DFT results

When In2Ga4AlP7 (Imm2, orthorhombic) is calculated with GFN1-xTB (tight binding), the G_VRH is 34.78 GPa, the Young's modulus (Voigt–Reuss–Hill average) is 89.78 GPa, the Voigt-Reuss-Hill Poisson ratio ν_VRH is 0.290, the estimated Vickers hardness (empirical correlation) is 5.252 GPa, the polycrystalline P-wave velocity is 5.522 km s⁻¹ and the transverse acoustic velocity vT in polycrystalline form is 3.000 km s⁻¹.

When FeCoNi6 (P4/mmm) is calculated with MEAM (force field), the G_VRH is 91.54 GPa, the Young's modulus (Voigt–Reuss–Hill average) is 236.6 GPa, the second-order elastic constant C11 is 271.5 GPa, the second-order elastic constant C12 is 150.5 GPa, the second-order elastic constant C13 is 147.2 GPa and the second-order elastic constant C33 is 276.4 GPa.

When Mg2Cu2S3Se (P3m1, trigonal) is calculated with SevenNet-l3i5 (machine-learned potential), the formation energy is -0.73 eV per atom.

When HfSi (Fm-3m, cubic) is calculated with optB88-vdW (remark: doubtful: it includes the strain energy of another functional's geometry), the relative energy vs. the Pnma polymorph is 186.2 meV/atom.

When HfZrO4 (P-4m2, tetragonal) is calculated with GW (G₀W₀@PBE), the theoretical band gap is 5.85 eV.

When zinc-blende GeC (F-43m) (+3% biaxial strain in the (001) plane, other dimensions held) is calculated with GFN1-xTB (tight binding), the electron effective mass m* is 0.29 m_0.

We ran PBE+U on Sr2NiTeO6 (I4/m, tetragonal) and found that its unit cell dimension a is 5.615 angstrom and its c lattice constant is 8.136 angstrom.

We ran RPBE on HfTi4N5 (Immm) (at 8 GPa) and found that its density of states within about 0.2 eV of the Fermi energy is 0.397 states/eV per atom.

When FeCo5 (P2/m) (+1.2% shear strain between [010] and [001]) is calculated with PET-OMat-S (machine-learned potential), the E(ε) − E(0) is 0.370 meV/atom and the shear stress τ is 0.855 GPa.

When cubic CsO4Cl (+2.4% (001) biaxial strain, out-of-plane dimension fixed) is calculated with DFT (PBE) (remark: without LO-TO splitting), the ω_max(Γ) is 1011 1/cm.

We ran PET-OMAD-S (machine-learned potential) on La2In (P6_3/mmc, hexagonal) and found that its formation energy is -0.44 eV per atom.

When an isolated sheet of PtPdSe2S2 (uniaxial strain εxx = +1%, x ∥ shortest lattice vector) is calculated with r2SCAN meta-GGA (remark: doubtful), the ionization potential is 5.92 eV.